Crystal	System	Functional	Remark	Result
second intermediate in the aqueous cleavage of the Si-B bond of SiF3-BH3⁻ (a cluster model of boron-doped silicon) by HF2⁻	3 further explicit waters, etchant at 1 mol/L, associative path; at this point: adduct	B3LYP-D4/C-PCM	continuum solvation is poor at so high a charge	Si–B_LG distance (LG: leaving group) 2.152 angstrom
fourth transition state in the aqueous cleavage of the Si-B bond of SiF3-BH3⁻ (a cluster model of boron-doped silicon) by OH⁻	3 further explicit waters, etchant at 1 mol/L, associative path; at this point: Si-B breaks	B3LYP-D4/C-PCM	continuum solvation is poor at so high a charge	Si–B_LG distance (LG: leaving group) 2.538 angstrom; imaginary-mode frequency νi (magnitude) 98 cm-1